Simulation summary

[DFT-r2SCAN] H impurity at the Σ5 (310)[001] symmetric tilt grain boundary in face-centered cubic Au, 0.54 nm² per solute atom (remark: this method missed its lab check): lowest segregation energy, referenced to an interstitial site in bulk Au (negative values favour segregation) = -0.38 eV